Task: estimate the r2SCAN result for Ag incorporated on the Ga sublattice in zinc-blende GaP (ground-state structure at each charge state q) (remark: not checked against measurements).
Answer: triply degenerate eigenvalue of the elastic dipole tensor (q = -2, EF = Ev, > 0 for dilatation of the crystal) 2.7 eV

Task: estimate the DD-r2SCAN result for S incorporated on the As sublattice in zinc-blende GaAs (ground-state structure at each charge state q).
Answer: triply degenerate eigenvalue of the elastic dipole tensor (q = +1, EF = Ev, > 0 for dilatation of the crystal) -0.9 eV

Task: estimate the r2SCAN result for Bi on Ge's site next to Ga on Ge's site in diamond-cubic Ge [Fd-3m] (in its lowest form at each charge).
Answer: elastic dipole P at charge 0, with Pij = P δij (positive for expansion of the host) 7.4 eV

Q: What does r2SCAN give for As on Se's site in zinc-blende ZnSe [F-43m] (in its lowest form at each charge) (remark: not checked against measurements)?
A: The triply degenerate eigenvalue of the elastic dipole tensor (q = -1, EF = Ev, > 0 for dilatation of the crystal) is -0.1 eV.

Q: What does PBEsol give for interstitial Ag in zinc-blende ZnS [F-43m] (in the lowest form on its migration path) (remark: a rival form or path lies close; not checked against measurements)?
A: The triply degenerate eigenvalue of the elastic dipole tensor (q = +1, EF = Ev, > 0 for dilatation of the crystal) is 9.5 eV.

Task: estimate the HSE06 result for a vacancy of Cd in zinc-blende CdTe [F-43m] (in its lowest form at each charge) (remark: not checked against measurements).
Answer: triply degenerate eigenvalue of the elastic dipole tensor (q = -2, EF = Ev, > 0 for dilatation of the crystal) -7.1 eV